Simulation summary

With r2SCAN+rVV10, we obtain for the reaction benzaldehyde → C7H6O* (in which the surface's O-Si bond parts) on amorphous SiO2 film surface with an areal OH density of 4.1/nm² (surface cell area 1.45 nm²) (remark: one patch of a glass that a learned potential made; the slab has a lower form) a length of the new C-O bond in the product of 1.40 Å and a length of the new O-Si bond in the product of 1.64 Å.